With r2SCAN+U, we obtain for the (10-14) surface of potassium chromite (KCrO2) in R-3m a surface energy of 0.7 J/m2.

With r2SCAN+rVV10, we obtain for the (010) surface of PdIn7Se20 in P1 a surface energy of 0.2 J/m2.

With DFT-r2SCAN, we obtain for the (321) surface of Sc4Ge3 in I-43d a surface energy of 1.5 J/m2.

Calculations on the (100) surface of Sc5Ge4 in Pnma with DFT-r2SCAN yield a surface energy of 1.4 J/m2.